r2SCAN predicts that ScCuZn(311) (Amm2, no. 38) has a surface energy per unit area of 1.58 J/m2.